{"formula": "a-Si3N4 slab terminated by NH2 (4.3 nm⁻²) and NH (4.3 nm⁻²)", "case": "1,2,4-triazole adsorbed, 1.16 nm² cell", "xc": "r2SCAN+rVV10", "remark": "not checked against measurements; one patch of a glass that a learned potential made; the slab has a lower form", "ΔE_ads for the molecularly adsorbed state (negative = stable) [eV]": -1.09}
{"formula": "amorphous Ta2O5 with 4.7×10¹⁴ OH/cm²", "case": "bis(ethylcyclopentadienyl)ruthenium adsorbed on a full inhibitor layer of ethanol (bound by EtOH + OH* → C2H5O* + H2O; 4.7 per nm²), 1.27 nm² cell", "xc": "ωB97M-V//r2SCAN+rVV10", "remark": "not checked against measurements; one patch of a glass that a learned potential made; the slab has a lower form", "ΔE_ads for the molecularly adsorbed state (negative = stable) [eV]": -0.74}
{"formula": "methylated amorphous SiO2 (a model of SiOCH), with 2.8 Si-CH3 and 1.4 OH per nm²", "case": "RuO4 adsorbed on a full inhibitor layer of butanoic acid (bound by nPrCOOH + OH* → C4H7O2* + H2O; 0.7 per nm²), 1.45 nm² cell", "xc": "rev-vdW-DF2//r2SCAN+rVV10", "remark": "not checked against measurements; one patch of a glass that a learned potential made; the slab may have a lower form", "ΔE_ads for the molecularly adsorbed state (negative = stable) [eV]": -0.27}
{"formula": "bare tungsten(110)", "case": "MoCl5 adsorbed on a full inhibitor layer of thiophene (bound by thiophene → C4H4S*; 2.7 per nm²), 1.48 nm² cell", "xc": "optB88-vdW//r2SCAN+rVV10", "remark": "not checked against measurements; the adsorbed precursor is ionized, so this holds only at about one per cell", "ΔE_ads for the molecularly adsorbed state (negative = stable) [eV]": -1.72}
{"formula": "amorphous HfO2 with 6.7 OH per nm²", "case": "tetrakis(dimethylamido)molybdenum adsorbed, 1.19 nm² cell", "xc": "ωB97M-V//r2SCAN+rVV10", "remark": "not checked against measurements; a structure isn't fully relaxed; one patch of a glass that a learned potential made", "ΔE_ads for the molecularly adsorbed state (negative = stable) [eV]": -1.67}
{"formula": "clean TiN(100)", "case": "tetrakis(dimethylamido)hafnium adsorbed on a full inhibitor layer of trimethoxy(propyl)silane (bound by Si(nPr)(OMe)3 → SiC5H13O2* + CH3O*; 1.7 per nm²), less one molecule per cell,, 1.78 nm² cell", "xc": "optB88-vdW//r2SCAN+rVV10", "remark": "not checked against measurements; its electronic state is in doubt", "ΔE_ads for the molecularly adsorbed state (negative = stable) [eV]": -1.28}
{"formula": "bare molybdenum(110)", "case": "tricarbonyl(cycloheptatriene)molybdenum adsorbed on a full inhibitor layer of (dimethylamino)trimethylsilane (bound by SiMe3(NMe2) → SiC5H14N* + ½ H2; 2.0 per nm²), less one molecule per cell,, 1.54 nm² cell", "xc": "rev-vdW-DF2//r2SCAN+rVV10", "remark": "not checked against measurements; the adsorbed molecule has taken so much charge that it has all but reacted", "ΔE_ads for the molecularly adsorbed state (negative = stable) [eV]": -5.18}
{"formula": "amorphous Al2O3 with 7.2×10¹⁴ OH/cm²", "case": "MoO2Cl2 adsorbed on a full inhibitor layer of butyltrihydroxysilane (bound by Si(nBu)(OH)3 + OH* → SiC4H11O3* + H2O; 3.6 per nm²), less one molecule per cell,, 1.11 nm² cell", "xc": "rev-vdW-DF2//r2SCAN+rVV10", "remark": "not checked against measurements; one patch of a glass that a learned potential made; the reference layer relaxed to a lower form; the slab has a lower form", "ΔE_ads for the molecularly adsorbed state (negative = stable) [eV]": -0.83}
{"formula": "bare ruthenium(0001)", "case": "bis(ethylcyclopentadienyl)ruthenium adsorbed on a full inhibitor layer of pentanenitrile (bound by BuCN → C5H8N* + ½ H2; 2.5 per nm²), 1.57 nm² cell", "xc": "r2SCAN+rVV10", "remark": "not checked against measurements", "ΔE_ads for the molecularly adsorbed state (negative = stable) [eV]": -0.95}
{"formula": "bare Cu(111)", "case": "MoCl5 adsorbed on a full inhibitor layer of acetic acid (bound by AcOH → C2H3O2* + ½ H2; 6.7 per nm²), less one molecule per cell,, 1.48 nm² cell", "xc": "rev-vdW-DF2//r2SCAN+rVV10", "remark": "not checked against measurements; it binds more strongly between the inhibitors; the adsorbed precursor is ionized, so this holds only at about one per cell", "ΔE_ads for the molecularly adsorbed state (negative = stable) [eV]": -1.13}